First-principles data

B$_4$S$_3$Se (R-3m, no. 166) by r2SCAN+rVV10 → DOS effective mass of electrons m$_{de}$ 2.20 m_e, lightest principal electron mass 0.39 m_e, largest principal value of the conduction-band effective mass tensor 0.76 m_e, CB to CB+1 separation ΔE at the CBM k-point 0.42 eV, hole density-of-states effective mass 0.89 m_e, effective hole mass m$_h$* along the direction of smallest mass 0.26 m_e
NaSbS2 (Cc) by r2SCAN+rVV10 → DOS effective mass of electrons m$_{de}$ 1.29 m_e, lightest principal electron mass 0.14 m_e, largest principal value of the conduction-band effective mass tensor 8.20 m_e, CB to CB+1 separation ΔE at the CBM k-point 1.75 eV, hole density-of-states effective mass 1.29 m_e, effective hole mass m$_h$* along the direction of smallest mass 0.40 m_e
strontium gallate (P2$_1$, no. 4) by r2SCAN → DOS effective mass of electrons m$_{de}$ 0.38 m_e, lightest principal electron mass 0.37 m_e, largest principal value of the conduction-band effective mass tensor 0.40 m_e, CB to CB+1 separation ΔE at the CBM k-point 2.32 eV, hole density-of-states effective mass 5.43 m_e, effective hole mass m$_h$* along the direction of smallest mass 4.18 m_e
tetragonal barium peroxide (I4/mmm, no. 139) by r2SCAN → DOS effective mass of electrons m$_{de}$ 0.66 m_e, lightest principal electron mass 0.44 m_e, largest principal value of the conduction-band effective mass tensor 1.56 m_e, CB to CB+1 separation ΔE at the CBM k-point 2.29 eV, hole density-of-states effective mass 6.21 m_e, effective hole mass m$_h$* along the direction of smallest mass 1.48 m_e
antimony oxysulfide (P2$_1$/m, no. 11) by r2SCAN → DOS effective mass of electrons m$_{de}$ 0.95 m_e, lightest principal electron mass 0.22 m_e, largest principal value of the conduction-band effective mass tensor 4.42 m_e, CB to CB+1 separation ΔE at the CBM k-point 0.00 eV, hole density-of-states effective mass 0.58 m_e, effective hole mass m$_h$* along the direction of smallest mass 0.06 m_e
barium strontium indium phosphide (BaSrIn$_4$P$_4$) (P-3m1, no. 164) by r2SCAN → DOS effective mass of electrons m$_{de}$ 1.19 m_e, lightest principal electron mass 0.37 m_e, largest principal value of the conduction-band effective mass tensor 1.05 m_e, CB to CB+1 separation ΔE at the CBM k-point 0.47 eV, hole density-of-states effective mass 0.25 m_e, effective hole mass m$_h$* along the direction of smallest mass 0.08 m_e
RbLiTiO3 (Cmcm) by r2SCAN → DOS effective mass of electrons m$_{de}$ 2.90 m_e, lightest principal electron mass 1.17 m_e, largest principal value of the conduction-band effective mass tensor 16.92 m_e, CB to CB+1 separation ΔE at the CBM k-point 0.94 eV, hole density-of-states effective mass 5.99 m_e, effective hole mass m$_h$* along the direction of smallest mass 0.95 m_e
CI$_2$OZr$_2$ (P2/c, no. 13) by r2SCAN+D4 → DOS effective mass of electrons m$_{de}$ 1.53 m_e, smallest vertical gap to the next band up among states near the conduction band edge 0.56 eV, lightest principal electron mass 0.37 m_e, CB to CB+1 separation ΔE at the CBM k-point 0.64 eV, hole density-of-states effective mass 1.28 m_e, minimum energy spacing between the highest and second-highest valence bands near the band edge 0.37 eV